At the r2SCAN+U level, SrNi4O8 (R-3m) shows a volume of 13 Å³/atom.
At the r²SCAN level, MnFe14Ga (110) (Cmmm) shows a surface energy γ of 2.4 J/m^2.
At the r2SCAN, static, by perturbation theory level, RbCaIBr2 (P4mm) shows a max. static d_eff (all polarizations parallel) of 0.91 pm/V and a powder-averaged static SHG coefficient of 0.49 pm/V.
At the r2SCAN+rVV10 level, Sc2SeS2 (Fdd2) (no spin) shows a formation energy per atom of -2.1 eV/atom.